DFT results

Ba3EuTi4O10 (I4/mmm) by hybrid DFT (HSE06) (remark: doubtful: it includes the strain energy of another functional's geometry) -> Ba2Ti2O5–Eu2Ti2O5 mixing energy (P4/mmm endmembers as reference) 4.267 meV atom⁻¹
barium europium titanium oxide BaEuTi2O5 (#107) by HSEsol (remark: doubtful: it includes the strain energy of another functional's geometry) -> Ba2Ti2O5–Eu2Ti2O5 mixing energy (P4/mmm endmembers as reference) 13.63 meV atom⁻¹